Calculated properties

r2SCAN+rVV10 predicts that the reaction O-Zr(NMe2)3* + H2O → O-Zr(NMe2)2(OH)* + HNMe2 (co-reactant's ligand exchange; following O-H* + Zr(NMe2)4 → O-Zr(NMe2)3* + HNMe2; the grafted Zr is bonded to two O and one OH of the surface) on hydroxylated m-ZrO2(001) (7.5 bridging OH nm⁻²) (1.07 nm² cell) has a slab HOMO energy vs. vacuum after reaction (any gas-phase product removed) of -5.25 eV, an energy of the slab's lowest unoccupied state relative to the vacuum level after reaction and removal of any gas-phase product of -2.08 eV and a net change over the step in the simulation cell's out-of-plane dipole (positive outwards, initial surface to final surface, any gas-phase product removed) of 0.10 e Å. r2SCAN+rVV10 gives the etch step *Al + *OH + HF(g) → *Al-F + H2O(g) (HF turning OH into H2O; once the site has reacted with 1 HF) on pristine (1-102) facet of α-Al2O3 (1.22 nm² cell) a vacuum-aligned HOMO level of the starting slab of -6.79 eV, a lowest unoccupied orbital energy of the initial slab on the absolute vacuum scale of -2.07 eV and a dipole change Δμ per cell along the outward surface normal (TS minus starting surface) of -0.09 e Å. r2SCAN+rVV10 gives the reaction Zn-O-H* + ZrCl4 → Zn-O-ZrCl3* + HCl (next cycle's ligand exchange; following O-H* + ZnMe2 → O-ZnMe* + CH4 and then O-ZnMe* + H2O → O-Zn(OH)* + CH4; the grafted Zn is bonded to one O and one OH of the surface) on α-cristobalite SiO2(101) surface with 4.9 single silanol groups/nm² (1.63 nm² cell) a slab HOMO energy vs. vacuum after reaction (any gas-phase product removed) of -8.00 eV, an energy of the slab's lowest unoccupied state relative to the vacuum level after reaction and removal of any gas-phase product of -2.94 eV and a net change over the step in the simulation cell's out-of-plane dipole (positive outwards, initial surface to final surface, any gas-phase product removed) of -0.23 e Å. HSE06//r2SCAN+rVV10 predicts that 1L-MoS2 after S → Cl exchange of 8.6 S per nm² (1.40 nm² cell) (remark: a rebuilt layer, which a real surface needn't reach) has a slab VBM vs. vacuum of -5.29 eV and an absolute conduction band edge energy of the slab (vacuum scale) of -4.24 eV.